Calculated properties

Calculations on Fe on Ga's site next to a vacancy of N in wurtzite GaN [P63mc] (net spin 5 μB at charge +3 and 4 μB at charge +2, in a metastable form at charge +3) with HISS + one-dimensional multiphonon theory with HSE06 coupling (remark: the repulsion is overstated; depends on where the coupling is taken; such values missed their lab check badly, and real capture can be far faster) yield a direct multiphonon capture cross-section at 300 K (hole capture at charge +2) of 4e-21 cm². With DD-r2SCAN + one-dimensional multiphonon theory with HSE06 coupling, we obtain for N-site Sb (SbN) in AlN (aluminum nitride) (net spin 0 μB at charge 0 and 1 μB at charge -1) (remark: such values missed their lab check badly, and real capture can be far faster) a direct multiphonon capture cross-section at 300 K (electron capture at charge 0) of 5.3e-15 cm². With DD-r2SCAN + one-dimensional multiphonon theory with HSE06 coupling, we obtain for Al-site Mn (MnAl) in alpha-Al2O3 [No. 167] (net spin 3 μB at charge +1 and 4 μB at charge 0) (remark: depends on where the coupling is taken; such values missed their lab check badly, and real capture can be far faster) a direct multiphonon capture cross-section at 300 K (hole capture at charge 0) of 4.3e-22 cm². Calculations on the vacancy-Ge pair (VO–GeSi) in low quartz (SiO2) (net spin 1 μB at charge +1 and 0 μB at charge 0, in a metastable form at charge 0) with HSE06 + one-dimensional multiphonon theory (remark: one charge is never the lowest (negative U); such values missed their lab check badly, and real capture can be far faster) yield a direct multiphonon capture cross-section at 300 K (hole capture at charge 0) of 4.6e-21 cm², a direct multiphonon capture cross-section at 150 K (hole capture at charge 0) of 1.2e-21 cm², a direct multiphonon capture cross-section at 450 K (hole capture at charge 0) of 2.2e-20 cm², a direct multiphonon capture coefficient at 300 K (hole capture at charge 0) of 2.6e-14 cm³/s and an activation energy of the capture cross-section near 300 K (hole capture at charge 0) of 0.08 eV. Calculations on the H-vacancy pair (H_i–V_Ga) in beta-Ga2O3 (on the Ga site with 4 O neighbours at a mean 1.84 Å, net spin 2 μB at charge 0 and 1 μB at charge -1, in a metastable form at charge 0) with DD-r2SCAN + one-dimensional multiphonon theory with HSE06 coupling (remark: one charge is never the lowest (negative U); the spin is unsure; the carrier changes its orbital on the way; the host also self-traps holes; from an extrapolated curve; near or past the s-wave limit, so it only shows fast capture; such values missed their lab check badly, and real capture can be far faster) yield a direct multiphonon capture cross-section at 300 K (hole capture at charge -1) of 1.9e-14 cm². Calculations on the H-In pair (H_i–In_Zn) in ZnO (zinc oxide) (net spin 1 μB at charge +1 and 0 μB at charge 0, in a metastable form at charge +1) with DD-r2SCAN + one-dimensional multiphonon theory with HSE06 coupling (remark: one charge is never the lowest (negative U); the pair isn't bound at some charges; other routes probably dominate; depends on where the coupling is taken; such values missed their lab check badly, and real capture can be far faster) yield a direct multiphonon capture cross-section at 300 K (hole capture at charge 0) of 2.3e-19 cm². Calculations on Zr-site Pd (PdZr) in monoclinic ZrO2 [No. 14] (net spin 1 μB at charge -1 and 0 μB at charge -2, in a metastable form at charge -2) with HSE06 + one-dimensional multiphonon theory (remark: a lower electronic state was found; such values missed their lab check badly, and real capture can be far faster) yield a direct multiphonon capture cross-section at 300 K (electron capture at charge -1) of 1.2e-20 cm², a direct multiphonon capture cross-section at 150 K (electron capture at charge -1) of 1.1e-21 cm², a direct multiphonon capture cross-section at 450 K (electron capture at charge -1) of 6.1e-20 cm², a direct multiphonon capture coefficient at 300 K (electron capture at charge -1) of 7.8e-14 cm³/s and an activation energy of the capture cross-section near 300 K (electron capture at charge -1) of 0.10 eV. With HSE06 + one-dimensional multiphonon theory, we obtain for the vacancy-F pair (VC–FC) in 4H-SiC (on the quasi-cubic site of C and the quasi-cubic site of C, net spin 1 μB at charge +2 and 0 μB at charge +1, in a metastable form at charge +1) (remark: from an extrapolated curve; other routes probably dominate; such values missed their lab check badly, and real capture can be far faster) a direct multiphonon capture cross-section at 300 K (electron capture at charge +2) of 4.6e-20 cm², a direct multiphonon capture cross-section at 150 K (electron capture at charge +2) of 2.9e-20 cm², a direct multiphonon capture cross-section at 450 K (electron capture at charge +2) of 1.3e-19 cm², a direct multiphonon capture coefficient at 300 K (electron capture at charge +2) of 9.1e-13 cm³/s and an activation energy of the capture cross-section near 300 K (electron capture at charge +2) of 0.05 eV. With HISS + one-dimensional multiphonon theory with HSE06 coupling, we obtain for Ti-site Ni (NiTi) in tetragonal TiSrO3 (net spin 0 μB at charge 0 and 1 μB at charge -1) (remark: one charge is never the lowest (negative U); the carrier changes its orbital on the way; depends on the cell's size; may include a distortion of the host itself; from an extrapolated curve; other routes probably dominate; such values missed their lab check badly, and real capture can be far faster) a direct multiphonon capture cross-section at 300 K (electron capture at charge 0) of 1.9e-22 cm². Calculations on the La-C pair (LaHf–CO) in monoclinic HfO2 (on the O site with 3 Hf neighbours at a mean 2.08 Å, net spin 0 μB at charge +3 and 1 μB at charge +2) with r2SCAN + one-dimensional multiphonon theory with HSE06 coupling (remark: it has rearranged away from the named sites; from an extrapolated curve; other routes probably dominate; depends on where the coupling is taken; such values missed their lab check badly, and real capture can be far faster) yield a direct multiphonon capture cross-section at 300 K (electron capture at charge +3) of 2.5e-20 cm². With r2SCAN + one-dimensional multiphonon theory with HSE06 coupling, we obtain for In on Si's site next to interstitial C in diamond cubic Si [Fd-3m] (net spin 1 μB at charge 0 and 0 μB at charge -1) (remark: other routes probably dominate; such values missed their lab check badly, and real capture can be far faster) a direct multiphonon capture cross-section at 300 K (electron capture at charge 0) of 7.9e-17 cm². With DD-r2SCAN + one-dimensional multiphonon theory with HSE06 coupling, we obtain for substitutional Mn on the Y site in C-type Y2O3 (Y site, CN = 6 (O), d_avg = 2.28 Å, M = 4 μB (q = 0), 5 μB (q = -1)) (remark: other routes probably dominate; depends on where the coupling is taken; such values missed their lab check badly, and real capture can be far faster) a direct multiphonon capture cross-section at 300 K (electron capture at charge 0) of 2e-22 cm².